DFT results

Within r2SCAN, Ga2IrNiCo2Fe2 (P-4m2) is found to have a distance between the nearest cobalt and gallium atoms of 2.49 Å, a distance between the nearest nickel and gallium atoms of 2.49 Å, a distance between the nearest iron and cobalt atoms of 2.50 Å and a distance between the nearest iron and iridium atoms of 2.54 Å. AuLaAsO (P4/nmm) was studied in r2SCAN, where its distance between the nearest lanthanum and oxygen atoms equals 2.40 Å and its distance between the nearest gold and arsenic atoms equals 2.64 Å. Mo2CeSi2C (P4/mmm) was studied in r2SCAN, where its distance between the nearest molybdenum and carbon atoms equals 2.11 Å, its Si–Si nearest-neighbor distance equals 2.37 Å and its distance between the nearest cerium and carbon atoms equals 2.68 Å. Nb3SiS6 (P6322) was studied in r2SCAN, where its distance between the nearest silicon and sulfur atoms equals 2.45 Å and its distance between the nearest niobium and sulfur atoms equals 2.47 Å.